{"formula": "gaseous SiMe2(NHMe)", "case": "name: dimethyl(methylamido)silicon", "xc": "binary-encounter-Bethe (BEB) theory on G0W0 levels//ωB97X-D3(BJ)", "remark": "not checked against measurements", "total electron impact ionisation cross-section at 8 eV [Å²]": 0.207, "total electron impact ionisation cross-section at 10 eV [Å²]": 0.620, "total electron impact ionisation cross-section at 12 eV [Å²]": 1.29, "total electron impact ionisation cross-section at 15 eV [Å²]": 2.87, "total electron impact ionisation cross-section at 20 eV [Å²]": 6.59, "total electron impact ionisation cross-section at 30 eV [Å²]": 11.7}